Calculated properties

1. tetragonal Np2O2BrCl (P4mm): r²SCAN+U number of electrons in occupied 6d states per Np atom 1.2, occupied Np 6d band center relative to the valence band maximum -4.95 eV, number of electrons in occupied 5f states per Np atom 4.2, occupied Np 5f band center relative to the valence band maximum -0.64 eV, number of electrons in occupied 2p states per O atom 4.7, occupied O 2p band center relative to the valence band maximum -4.40 eV
2. monoclinic Tl2CeAs2O6 (C2/m): r²SCAN+rVV10 number of electrons in occupied 4f states per Ce atom 0.9, occupied Ce 4f band center relative to the valence band maximum -2.33 eV, number of electrons in occupied 4s states per As atom 1.2, occupied As 4s band center relative to the valence band maximum -7.69 eV, number of electrons in occupied 4p states per As atom 1.8, occupied As 4p band center relative to the valence band maximum -4.41 eV
3. monoclinic BaCrSeO6 (C2): DFT-r2SCAN number of electrons in occupied 5p states per Ba atom 5.9, occupied Ba 5p band center relative to the valence band maximum -11.00 eV, number of electrons in occupied 3d states per Cr atom 3.9, occupied Cr 3d band center relative to the valence band maximum -2.88 eV, number of electrons in occupied 4p states per Se atom 1.4, occupied Se 4p band center relative to the valence band maximum -7.00 eV
4. monoclinic Sr2TmTaO6 (strontium thulium tantalum oxide) (P21/c): DFT-r2SCAN number of electrons in occupied 5d states per Tm atom 1.3, occupied Tm 5d band center relative to the valence band maximum -2.24 eV, number of electrons in occupied 5d states per Ta atom 2.4, occupied Ta 5d band center relative to the valence band maximum -3.11 eV, number of electrons in occupied 2p states per O atom 5.1, occupied O 2p band center relative to the valence band maximum -1.58 eV
5. rhombohedral Pd2Sn4Sb (palladium tin antimonide) (R-3m): DFT-r2SCAN number of electrons in occupied 4d states per Pd atom 9.3, centroid of the occupied Pd 4d PDOS (E_F = 0) -3.71 eV, number of electrons in occupied 5s states per Sn atom 1.5, centroid of the occupied Sn 5s PDOS (E_F = 0) -7.20 eV, number of electrons in occupied 5p states per Sn atom 2.4, centroid of the occupied Sn 5p PDOS (E_F = 0) -3.52 eV
6. orthorhombic intermetallic Nb5Ag (Cmmm): DFT-r2SCAN number of electrons in occupied 4d states per Nb atom 4.3, centroid of the occupied Nb 4d PDOS (E_F = 0) -1.78 eV, number of electrons in occupied 4d states per Ag atom 9.6, centroid of the occupied Ag 4d PDOS (E_F = 0) -5.49 eV
7. triclinic Zn2V4O9 (zinc vanadium oxide) (P-1): r²SCAN+U number of electrons in occupied 3d states per Zn atom 9.9, occupied Zn 3d band center relative to the valence band maximum -6.25 eV, number of electrons in occupied 3d states per V atom 3.0, occupied V 3d band center relative to the valence band maximum -3.43 eV, number of electrons in occupied 2p states per O atom 5.0, occupied O 2p band center relative to the valence band maximum -4.77 eV
8. monoclinic C5H10N2O6 (P21): r²SCAN+rVV10 number of electrons in occupied 2p states per N atom 4.2, occupied N 2p band center relative to the valence band maximum -4.54 eV
9. monoclinic ZrSn2F8 (zirconium tin fluoride) (C2/m): r²SCAN+rVV10 number of electrons in occupied 4d states per Zr atom 1.4, occupied Zr 4d band center relative to the valence band maximum -5.04 eV, number of electrons in occupied 5s states per Sn atom 1.8, occupied Sn 5s band center relative to the valence band maximum -2.83 eV, number of electrons in occupied 5p states per Sn atom 0.7, occupied Sn 5p band center relative to the valence band maximum -4.09 eV
10. tetragonal InGa2Ge2 (indium gallium germanide) (I4/mmm): DFT-r2SCAN number of electrons in occupied 4p states per Ga atom 1.8, centroid of the occupied Ga 4p PDOS (E_F = 0) -4.60 eV, number of electrons in occupied 4s states per Ge atom 1.3, centroid of the occupied Ge 4s PDOS (E_F = 0) -8.62 eV, number of electrons in occupied 4p states per Ge atom 2.7, centroid of the occupied Ge 4p PDOS (E_F = 0) -3.66 eV
11. monoclinic C16H12O5Zn (P2/c): r²SCAN+rVV10 number of electrons in occupied 3d states per Zn atom 9.9, occupied Zn 3d band center relative to the valence band maximum -4.91 eV, number of electrons in occupied 1s states per H atom 0.6, occupied H 1s band center relative to the valence band maximum -6.23 eV, number of electrons in occupied 2p states per C atom 2.7, occupied C 2p band center relative to the valence band maximum -5.02 eV
12. Ca2LaAl9 (R-3m): DFT-r2SCAN number of electrons in occupied 5d states per La atom 2.4, centroid of the occupied La 5d PDOS (E_F = 0) -2.15 eV, number of electrons in occupied 4f states per La atom 0.2, centroid of the occupied La 4f PDOS (E_F = 0) -1.38 eV, number of electrons in occupied 3p states per Al atom 2.3, centroid of the occupied Al 3p PDOS (E_F = 0) -3.30 eV